First-principles data

DFT (PBEsol) predicts that the (11-20) surface of YScAu2Ga2 (space group P-3m1) (8.8 Å film) has a DOS near EF (about ±0.2 eV) of 0.627 states/eV per atom.
hybrid DFT (HSE06) gives the (10-10) surface of Nb4V2Mo3 (space group P-3m1) (7.8 Å film) a DOS near EF (about ±0.2 eV) of 0.768 states/eV per atom.
r2SCAN+rVV10+SOC gives IrZrHf₂N (space group Cmcm) a DOS near EF (about ±0.2 eV) of 0.421 states/eV per atom.
DFT (LDA) gives Ni₂Pt₂CoMn (space group P2/m) a DOS near EF (about ±0.2 eV) of 1.312 states/eV per atom, a spin polarisation near the Fermi level of -5.39 % and a largest single-site spin moment (m_max) of 3.347 μB.
DFT (r2SCAN) predicts that a (110) thin film of Rh₈Ti (about 11 Å thick ({100} on the underlying cubic axes), with Pt for the outermost Rh) has a DOS near EF (about ±0.2 eV) of 0.988 states/eV per atom.
DFT (PBEsol) predicts that CoRuBaO₅(110) surface (space group C2/c) (10.4 Å film) (remark: doubtful) has a DOS near EF (about ±0.2 eV) of 0.663 states/eV per atom, a spin polarisation near the Fermi level of -21.15 % and a largest single-site spin moment (m_max) of 2.200 μB.
vdW-DF2 gives AuCr₄GeC₂ (space group P6̄m2) a DOS near EF (about ±0.2 eV) of 0.948 states/eV per atom.
DFT (LDA) gives Al₂CuCoRu₂(110) surface (space group P4/mmm) (8.2 Å film) a DOS near EF (about ±0.2 eV) of 1.064 states/eV per atom.
r2SCAN+SOC predicts that SnPd₂(101̄0) surface (space group P6̄2m) (19.2 Å film) has a DOS near EF (about ±0.2 eV) of 0.297 states/eV per atom.
HISS predicts that GaNi₂Ca(101̄0) surface (space group P6₃/mmc) (7.1 Å film) has a DOS near EF (about ±0.2 eV) of 0.333 states/eV per atom.
vdW-DF predicts that 9R lithium (space group R3̄m) has a DOS near EF (about ±0.2 eV) of 0.490 states/eV per atom and a mean carrier speed at the Fermi energy of 7.748 10⁵ m/s.
DFT (PBEsol) gives a (010) thin film of In₃ZrHf₂ (about 13 Å thick ({110} on the underlying tetragonal axes), with Sn for the outermost In) (remark: doubtful) a DOS near EF (about ±0.2 eV) of 0.648 states/eV per atom.
hybrid DFT (HSE06) gives a (110) film of AgIn5 (about 9 Å thick, with Ga for the outermost In) a DOS near EF (about ±0.2 eV) of 0.335 states/eV per atom.
r2SCAN+D3(BJ) gives a sheet of WReS3Se (space group Cm) (3 layers) a DOS near EF (about ±0.2 eV) of 0.458 states/eV per atom.
DFT (PBEsol) gives Pt₂La₂Ca(101) surface (space group P4/mbm) (14.4 Å film) a DOS near EF (about ±0.2 eV) of 0.889 states/eV per atom.
DFT (r2SCAN) predicts that Al₃Co₂Rh(110) surface (space group P4/mmm) (8.2 Å film) has a DOS near EF (about ±0.2 eV) of 0.306 states/eV per atom, a spin polarisation near the Fermi level of -25.16 % and a largest single-site spin moment (m_max) of 1.112 μB.
hybrid DFT (HSE06) predicts that PtIrGe₂(001) surface (space group P2₁/m) (6.2 Å film) has a DOS near EF (about ±0.2 eV) of 0.312 states/eV per atom.
hybrid DFT (HSE06) gives a (112̄0) thin film of hafnium nitride (HfN) (about 8 Å thick) a DOS near EF (about ±0.2 eV) of 0.228 states/eV per atom.
r2SCAN+SOC gives a 2D slab of Ti₂SbTe₂ (space group R3̄m) (2 layers) a DOS near EF (about ±0.2 eV) of 0.605 states/eV per atom.
r2SCAN+rVV10 predicts that In₂Au₃Pd₄(001) surface (space group C2/m) (8.3 Å film) (remark: doubtful) has a DOS near EF (about ±0.2 eV) of 0.339 states/eV per atom.
vdW-DF-cx gives SnNiRhLaAs(100) surface (space group P4/nmm) (8.6 Å film) a DOS near EF (about ±0.2 eV) of 0.774 states/eV per atom.
DFT (r2SCAN) gives the (010) surface of eta-AuSn4 (space group Ccce) (11.8 Å film) (remark: doubtful) a DOS near EF (about ±0.2 eV) of 0.459 states/eV per atom.
DFT (PBEsol) gives Cu₂Co(001) surface (space group I4/mmm) (22.0 Å film) a DOS near EF (about ±0.2 eV) of 0.862 states/eV per atom, a spin polarisation near the Fermi level of -62.51 % and a largest single-site spin moment (m_max) of 1.583 μB.
HISS predicts that Sc₆S₅(110) surface (space group C2/m) (10.3 Å film) has a DOS near EF (about ±0.2 eV) of 0.372 states/eV per atom.